DFT (r2SCAN) predicts that a single interstitial Y atom in a-NbN (geometry-optimized from the largest cavities, site average) (remark: a learned potential made the glass) has a Bader partial charge of yttrium at rest, not at the saddle point of 1.80 e, an Y Bader volume at the local minimum of 12.8 Å^3, a magnetic moment of Y at its equilibrium site of 0 μB and a relaxed NN distance around Y of 2.27 Å. DFT (r2SCAN) gives Y migration by the interstitial mechanism in Ta4N5 (I4/m) a Bader charge on Y at the saddle point of 1.87 e, an Y magnetic moment at the saddle point of 0 μB, a saddle-point relaxation volume of 25.0 Å^3 and a minimum Y-N distance at the transition state of 2.17 Å.